DFT results

According to HISS, H_i in a-In-W-Zn-O (In:W:Zn = 3:1:2) (averaged across samples, EF at the CBM, relative to half the H2 energy) (remark: a learned potential made the glass; the activation energy is too high, to judge by measurements on In-Ga-Zn oxides) has a formation plus migration energy for long-range diffusion, from the lowest-energy site, charge state +1 of 0.94 eV.